Computed values

| Compound | Symmetry | System | Theory | Remark | Result |
|---|---|---|---|---|---|
| OsZn15Sn16As24N8 | P1 | (211) surface | r2SCAN | - | surface formation energy 0.69 J m⁻² |
| Tc3Si | Immm | - | r2SCAN | - | ΔHf -0.29 eV/atom |
| B1 Gd1 Si1 | P-6m2, no. 187 | - | r2SCAN+rVV10 | - | maximum on-site magnetic moment 7.06 μ_B; μ_0M_s 0.00 T; magnitude of the spin polarisation P at the Fermi energy 0.00 %; FM stabilisation energy against the most favourable competing order -26 meV per magnetic atom |
| C3 Ta2 V1 | C2/m, no. 12 | (131) face | r2SCAN | - | DFT-r2SCAN adsorption energy of atomic oxygen -0.399 eV |
| C3 Nb2 V2 | C2/m, no. 12 | Cl_i | r2SCAN | - | Eb of one added Cl atom -2.29 eV; relaxation volume Ω_rel of an interstitial chlorine atom 16.1 Å^3; M_tot(host cell + one Cl atom) − M_tot(host cell) 0.00 μ_B |
| Pt1 Se1 | P42/mmc, no. 131 | - | HSE06 | - | theoretical smallest direct band-gap energy Eg,dir 1.26 eV |
| Al1 P1 S1 Zn1 | Pca21, no. 29 | - | r2SCAN | - | magnetization M 0.00 μB per atom |
| As1 Nb3 Te3 | P63/m, no. 176 | - | r2SCAN+rVV10 | - | Wulff shape elongation 1; Wulff shape flatness 1; average surface energy γ_avg of the Wulff particle 0.89 J m⁻²; energy of formation of a 5 nm nanocrystal -0.471 eV/atom; equilibrium crystal shape (ECS) sphericity Ψ 0.93 |
| Mo1 O4 Tm1 | C2/c, no. 15 | - | TASK | 4f levels left out | theoretical energy difference ΔEg between the smallest direct and fundamental band gaps in TASK 0.07 eV |
| Hf7 O32 V1 Zn16 | C2/m, no. 12 | - | r2SCANh | - | volume per atom 12.5 Å^3/atom |
| ordered Ga0.25Al0.75Sb | I-42m, no. 121 | - | HSE06 | - | theoretical bandgap energy 1.45 eV |
| Ag3 Bi1 Se3 | R3c, no. 161 | - | r2SCAN+rVV10 | - | magnetization M 0.00 μB per atom |
| Hf5 Mo1 O36 Sr24 | P-3, no. 147 | (110) face | r2SCAN | - | surface formation energy 0.86 J m⁻² |
| As3 Ge3 Rb1 | Pnma, no. 62 | - | r2SCAN | - | ΔHf -0.26 eV/atom |
| Ge7 Sc3 | Cmmm, no. 65 | - | PBEsol | - | density ρ 6.07 g cm⁻³; formation energy ΔEcp relative to the most competing phases 27 meV/atom; density of states at the Fermi level 0.31 per eV per atom |
| ordered Cu2Te2.5Se0.5 | Pmmn, no. 59 | (021) face | r2SCAN | - | surface formation energy 0.28 J m⁻² |
| Nd1 Ni2 Sb2 | P4/nmm, no. 129 | - | r2SCAN | - | ΔHf -0.68 eV/atom |
| Rb2CN2 | C2/m | - | HSE06 | - | theoretical bandgap energy 4.17 eV |
| La3Si | Pnma | - | r2SCAN | the magnetic order is undecided | maximum on-site magnetic moment 0.15 μ_B; μ_0M_s 0.09 T; magnitude of the spin polarisation P at the Fermi energy 9 %; FM stabilisation energy against the most favourable competing order 0.0 meV per magnetic atom |
| As1 In1 Te3 | Cm, no. 8 | - | HSE06 | - | theoretical bandgap energy 0.00 eV |
| ilmenite-type MgGeO3 | - | - | r2SCAN+U | - | magnetization M 0.00 μB per atom |
| BaAgP | P63/mmc | (11-24) surface | r2SCAN | - | surface formation energy 0.70 J m⁻² |
| Ca3Al2P4 | C2/c | - | r2SCAN+rVV10 | - | volume per atom 22.1 Å^3/atom |
| Bi1 O3 Sc1 | C2/c, no. 15 | - | HSE06, of the electrons alone, at long wavelengths | - | optical birefringence 0.091; refractive index n 2.196 |